Computed values

Formula, Symmetry, Functional, Remark, Result
GeC, P42/mnm, r²SCAN, -, density 5.611 g/cm³; mean distance to the nearest neighbour 1.953 Å; lattice constant a 5.575 Å; lattice constant c 3.224 Å; mean distance from the Ge site to its 4 nearest neighbours 1.980 Å
Sr2Cd3O5, Cmmm, r²SCAN, -, density 6.183 g/cm³; mean distance to the nearest neighbour 2.268 Å; lattice constant a 4.406 Å; lattice constant b 21.38 Å; lattice constant c 3.379 Å; mean distance from the Cd site to its 4 nearest neighbours 2.188 Å
InMn2P2, Cmmm, GGA-PBEsol, not the ground state, density 5.801 g/cm³; mean distance to the nearest neighbour 2.430 Å; lattice constant a 3.760 Å; lattice constant b 15.81 Å; lattice constant c 2.761 Å; mean distance from the P site to its 2 nearest neighbours 2.347 Å
P4Se4Br3Cl, Cm, r2SCAN+D3(BJ), -, density 3.900 g/cm³; mean distance to the nearest neighbour 2.353 Å; lattice constant a 26.54 Å; lattice constant b 3.534 Å; lattice constant c 6.669 Å; β of the conventional cell 103.3 °